With CCSD(T) with measured sublimation enthalpies and rev-vdW-DF2's formation energy of the solid, we obtain for MoI4(g) + 8 SiH3Cl(g) → MoSi2(s) + 4 SiCl2(g) + 2 SiI2(g) + 12 H2(g) a reaction enthalpy at 298 K of 4.26 eV. Calculations on cyclo[CH2CH2CH2CH2CH2] adsorbed on Al-terminated NiAl(100) with optB88-vdW//rev-vdW-DF2 (remark: the same calculation in rev-vdW-DF2 missed its lab check on binding energies) yield a harmonic free energy of adsorption at 10 Pa (200 °C) of 0.64 eV, a harmonic free energy of adsorption at 10 Pa (300 °C) of 0.87 eV and a harmonic free energy of adsorption at 10 Pa (400 °C) of 1.09 eV. With r2SCAN meta-GGA, we obtain for an O atom (bonded to 2 Ga and 1 Zn; 3.97 Å from the defect) at an O vacancy holding one H (charge -1; as H on metal; the missing O was bonded to 2 Ga and 1 Zn; nearest metals Ga at 1.2 Å, Ga at 1.8 Å, Zn at 2.1 Å, Ga at 3.4 Å and Ga at 3.7 Å) in a-Ga-Zn-O (cation ratio Ga:Zn = 1:1) (remark: not checked against measurements; a learned potential made the glass; metals trap two of the electrons; without the cell's charged background, about 0.2 eV higher per unit of positive charge; with the core hole its sign may differ) an initial-state O 1s binding-energy shift (relative to its element's mean in the defect-free film) of 0.20 eV and an initial-state O 1s binding-energy shift (relative to the same atom without the defect) of 0.08 eV. With G0W0@r2SCAN + r2SCAN relaxation energies, we obtain for As on the Zn site (As_{Zn}) in ordered Mg0.125Zn0.875Se (space group F-43m) (an ordered alloy, on the 4b site with 4 Se neighbours at a mean 2.47 Å) (remark: a charge may not be stable; the host's gap may be too narrow; not converged with the cell's size; not checked against measurements) a transition level above valence band (+2/+1) of 0.30 eV. Calculations on gaseous CrCp(NH2) (name: amido(cyclopentadienyl)chromium) with B2GP-PLYP-D3(BJ)//ωB97X-D3(BJ) (remark: not checked against measurements) yield an adiabatic ionization energy of 6.47 eV, an adiabatic electron affinity of 0.32 eV and an anion vertical detachment energy of 1.15 eV. With RPBE//r2SCAN+rVV10, we obtain for the reaction I* + H* → HI(g) (recombinative desorption) at the two atoms of one dimer (Ge-I and Ge-H) on otherwise Cl-covered Si(001)-2×1 (2.36 nm² cell) (remark: r2SCAN+rVV10 missed its lab check on barriers) an activation barrier of 1.45 eV, a reverse barrier (from the adsorbed products) of 0.09 eV and an overall barrier (largest rise from any state to a later one, desorption included) of 1.51 eV. With r2SCAN+rVV10, we obtain for the reaction Si-O + HF → Si-F + H-O of one molecule with one Si-O bond in Y2Si2O7 (amorphous) (at one 1.64 Å bond picked as typical, with the attacked Si bonded to 4 O, and the leaving O to 2 Si at an angle of 134° to the bond) (remark: this method missed its lab check on reaction energies; a learned potential made the glass; the search is unsure in glasses with a metal) a reaction energy (from the free gas and the empty glass, negative if favourable) of 0.52 eV. With r2SCAN ΔSCF on HSE06 geometries, we obtain for an O atom (bonded to 2 Al at 1.80 to 1.88 Å, 1 Ga at 1.86 Å and 1 Zn at 1.99 Å; 4.6 Å from the defect's centre; 0.1 Å into the amorphous Al2O3 from the interface) at an O vacancy (charge +2; 0.2 Å into the amorphous InGa3Zn2O8 from the interface) in a stack of a-Al2O3-coated a-InGa3Zn2O8 (remark: atoms' shifts narrowly missed their lab check; one small model of the interface; includes a wider rearrangement of the stack) a core-level O 1s binding-energy shift (relative to the same atom without the defect) of 1.13 eV. With r2SCAN+rVV10, we obtain for Sn at the coincidence interface of Cu(111) with two sheets of 2H-MoS2 (one solute atom per 1.04 nm², matched at 19:12 surface cells, rotated by 6.6°, MoS2 strained by -0.2% and -0.2%) (remark: not checked against measurements; an idealized interface, with no sites tried inside the MoS2) a segregation energy from a substitutional site in bulk Cu (negative if bound) (most stable site) of 0.05 eV. Calculations on aqueous Ta-O scission with HF as the etching species (TaO(OH)2-OTaO(OH)2 cluster for Ta2O5) (6 further explicit waters, etchant at 1 mol/L, a path on which the metal first binds the new group) with ωB97M-V/SMD//B3LYP-D4 (remark: this method missed its lab check; includes the metal's uptake of water; the metal may hold too few waters; forms with a further bridge, which can be much lower, were left out) yield a Gibbs energy of the reactant complex relative to the separated reactants (25 °C) of -109.5 kJ/mol, a Gibbs energy of the first transition state relative to the separated reactants (Ta-F forms and 2 H transfers, 25 °C) of -76.7 kJ/mol, a Gibbs energy of the first intermediate relative to the separated reactants (with the bond whole and a new group other than water on the metal, 25 °C) of -144.4 kJ/mol, a Gibbs energy of the second transition state relative to the separated reactants (H transfer, 25 °C) of -100.4 kJ/mol, a Gibbs energy of the second intermediate relative to the separated reactants (with the bond whole and a new group other than water on the metal, 25 °C) of -123.5 kJ/mol and a Gibbs energy of the third transition state relative to the separated reactants (Ta-O breaks, 25 °C) of -81.8 kJ/mol. Calculations on 0.8 HF nm⁻² on initially bare hexagonal La2O3(0001) (1.20 nm² cell) with r2SCAN+rVV10 (remark: a rebuilt layer, which a real surface needn't reach) yield a shift of the vacuum level from the unmodified surface (against the potential deep in the slab) of -0.03 eV. With DD-r2SCAN, we obtain for the vacancy-H pair (Va_{Ga}–H_{i}) in zinc-blende gallium(III) arsenide (space group F-43m) (net spin 2 μB at charge 0 and 1 μB at charge -1) (remark: the spin is unsure; from an extrapolated curve; such values missed their lab check) a relaxation energy (charge 0, from the geometry of charge -1) of 0.12 eV and a Huang Rhys factor (charge 0, from the geometry of charge -1) of 11.